DFT results

1. PNO2F6 (space group Cmmm), at 0.5 GPa: HSE06+D3 (remark: doubtful: two programs disagree under rVV10) length of lattice vector b 6.984 Å
2. Hf3S5Te (space group P31m): rSCAN calculated VBM–CBM gap 1.09 eV